Simulation summary

HSE gives the (100) surface of weissbergite (S2SbTl) (8.6 Å thick) a mean nearest-neighbour (NN) spacing of 2.563 Å, a distance between the top and bottom atomic planes of the slab of 6.843 Å and a shortest interatomic distance of 2.328 Å. GGA-PBEsol gives a (10-10)-oriented Au4YZn3 surface [#166] (6.4 Å thick) a mean nearest-neighbour (NN) spacing of 2.652 Å, a distance between the top and bottom atomic planes of the slab of 5.697 Å and a shortest interatomic distance of 2.518 Å. r²SCAN predicts that a (10-10)-oriented hexagonal CdSe surface (11.2 Å thick) has a mean nearest-neighbour (NN) spacing of 2.606 Å, a distance between the top and bottom atomic planes of the slab of 9.287 Å and a shortest interatomic distance of 2.537 Å. r2SCAN+D3(BJ) predicts that an atomically thin sheet of S3SeSnTi [#8] (layer count 2) has a mean nearest-neighbour (NN) spacing of 2.494 Å, a distance between the outermost atomic planes of 8.982 Å and an average spacing between adjacent layers of 5.946 Å. r²SCAN gives a (10-10)-oriented Ga3NiSi2Y3 surface [#189] (17.6 Å thick) a mean nearest-neighbour (NN) spacing of 2.654 Å, a distance between the top and bottom atomic planes of the slab of 16.42 Å and a shortest interatomic distance of 2.539 Å. HSE gives the (110) surface of Ba2Zr3O8 [C2/m] (17.2 Å film) a mean nearest-neighbour (NN) spacing of 2.119 Å, a distance between the top and bottom atomic planes of the slab of 15.46 Å and a shortest interatomic distance of 1.878 Å. r²SCAN gives a (101)-oriented Ir2RuW3 surface [#123] (5.4 Å thick) a mean nearest-neighbour (NN) spacing of 2.532 Å, a distance between the top and bottom atomic planes of the slab of 4.826 Å and a shortest interatomic distance of 2.398 Å. GGA-PBEsol predicts that a (110)-oriented Ni7Rh3 surface [#12] (13.8 Å thick) has a mean nearest-neighbour (NN) spacing of 2.466 Å, a distance between the top and bottom atomic planes of the slab of 12.79 Å and a shortest interatomic distance of 2.421 Å.